Calculated properties

crystal	system	method	result
Al(HCO₃)(OH)(H₂O)₄⁺ (aq)	octahedral, singlet, ligand bound by 1 O, protonated at O; ligand, in any protonation state: carbonate	B3LYP-D4/C-PCM with 12 explicit outer waters	mean bond length from Al to the ligand's O 1.886 Å; mean bond length from Al to hydroxide 1.821 Å; mean bond length from Al to water 1.944 Å; number of hydrogen bonds donated to the outer waters 9; number of hydrogen bonds accepted from the outer waters 4
[Al(NO₂)(H₂O)₅]²⁺(aq)	octahedral, singlet, ligand bound by 1 O; ligand, in any protonation state: nitrite	B3LYP-D4/C-PCM with 12 explicit outer waters	mean bond length from Al to the ligand's O 1.945 Å; mean bond length from Al to water 1.901 Å; number of hydrogen bonds donated to the outer waters 9; number of hydrogen bonds accepted from the outer waters 2